Compound; Case; Functional; Remark; Result
4H-silicon carbide; Pt at the C position (PtC), 4H polytype, C(k) site, charge state 0, orientation-averaged; PBEsol (partly with r2SCAN force constants) + T-matrix and Boltzmann transport; "the same calculation in r2SCAN missed its lab check; rough, as it's largely extrapolated to long waves; from a small supercell, whose images affect the defect strongly"; lattice thermal conductivity κL (300 K, 1e21 defects/cm³) 28.0 W/m-K
CHCHC adsorbed on an aluminum-terminated γ-TiAl(110) slab; -; r2SCAN+rVV10//rev-vdW-DF2; "the same calculation in rev-vdW-DF2 missed its lab check; the slab's lower magnetic state isn't used"; reaction energy of formation from gaseous CH₄ and gaseous H₂ 3.63 eV